Calculated properties

## CuGaS2 (copper gallium sulfide) (Pmn21), (100)-oriented surface, 3.8 Å film
DFT (PBE) results
surface energy: 0.23 J/m^2

## (001)-oriented orthorhombic calcium stannate surface, 8.4 Å film
DFT (PBE) results
surface energy: 1.13 J/m^2

## vanadium dioxide(B) (C2/m), (001)-oriented surface, 12.3 Å film
r2SCAN+D3(BJ)-ATM results
remark: doubtful: it includes the strain energy of another functional's geometry
surface energy: 0.77 J/m^2

## (100)-oriented Pb4SnSe5 surface (I4/mmm), 6.4 Å film
r2SCAN+rVV10 results
remark: doubtful: it includes the strain energy of another functional's geometry
surface energy: 0.66 J/m^2

## FeB-type TiSi (Pnma), (010) surface, 9.1 Å film
DFT (PBE) results
surface energy: 1.90 J/m^2

## (11-20)-oriented ordered Cd0.75Hg0.25Se0.25Te0.75 surface (R3m), 11.3 Å film
DFT (PBE) results
remark: doubtful: it includes the strain energy of another functional's geometry
surface energy: 0.23 J/m^2

## (001)-oriented AgCuF4 surface (P21/c), 5.7 Å film
PET-MAD-S 1.6 (machine-learned potential) results
surface energy: 0.23 J/m^2

## (100)-oriented MgFeF4 surface (Cmmm), 10.0 Å film
DFT (r2SCAN) results
surface energy: 0.74 J/m^2

## low cristobalite (silica), (100)-oriented surface, 10.1 Å film
CHGNet 0.3.0+D3(BJ) (machine-learned potential) results
surface energy: 2.16 J/m^2
experiment: SiO2 (amorphous): mean surface energy = 0.26 J/m² (siloxane (Si-O-Si) surface)

## monoclinic CoGe (C2/m), (100) surface, 5.8 Å film
DFT (PBEsol) results
remark: doubtful: it includes the strain energy of another functional's geometry
surface energy: 2.11 J/m^2

## (100)-oriented tetragonal germanium dioxide surface, 11.1 Å film
PBE+D3(BJ) results
remark: doubtful: it includes the strain energy of another functional's geometry
surface energy: 1.18 J/m^2

## (11-20)-oriented ordered Sc0.5Al0.5N surface (P3m1), 5.0 Å film
PET-OMAD-S (machine-learned potential) results
surface energy: 1.66 J/m^2